First-principles data

Formula	Symmetry	Case	Functional	Remark	ΔH_f [eV/atom]
tetragonal La₄BiSbO₄	P4/nmm	superlattice period 2 + 2	MACE-MPA-0 (machine-learned potential)	-	-2.83
trigonal HfTiSi₂C₄	P3m1	superlattice period 1 + 1	MACE-MPA-0+D3(BJ) (machine-learned potential)	-	0.01
MoWSi2C4	P3m1	1 + 1 superlattice	r²SCAN	doubtful: it includes the strain energy of another functional's geometry	0.24
monoclinic ordered GeS₀.₅Te₀.₅	Cm	-	LDA	doubtful: it includes the strain energy of another functional's geometry	-0.28